Calculations on N at the Σ5 (001) twist GB in fcc Ir (0.74 nm² per solute atom) with PBEsol (remark: the same calculation in r2SCAN missed its lab check) yield a segregation energy from an interstitial site in bulk Ir (negative if bound) (most stable site) of -0.99 eV.